Calculated properties

formula  system  functional  remark  initial-state chemical shift of the O 1s binding energy from its mean in the defect-free film [eV]  initial-state contribution to the O 1s binding energy shift, referenced to the same atom with no defect present [eV]
amorphous InGaZnO4  O atom (bonded to 2 Ga and 1 Zn; 3.71 Å from the defect) at an O vacancy (charge 0; the missing O was bonded to 2 Ga and 1 Zn; nearest metals Ga at 1.6 Å, Ga at 1.6 Å, Zn at 2.0 Å, Zn at 3.8 Å and In at 3.8 Å)  r2SCAN  not checked against measurements; a learned potential made the glass; with the core hole its sign may differ  0.31  0.01